Q: What does HSE give for a Si dangling bond (backed by three N) with added H near the interface of Si3N4 on the polar faces of Al0.25Ga0.75N (1.0 Å into the amorphous Si3N4 from interface 2, the N face, (000-1), of Al0.25Ga0.75N against Si3N4) (remark: one site in one model; shallow levels aren't counted; a lower structure may be missing; a form with H as a separate proton is probably lower)?
A: The charge state stable throughout the band gap of Al$_{0.25}$Ga$_{0.75}$N is 0.00 e.